a-Sn–Zn–O (21.6 at.% Sn, 17.6 at.% Zn and 60.8 at.% O) by r²SCAN with HSE06's shift (remark: a learned potential made the glass) => refractive index at 633 nm 2.088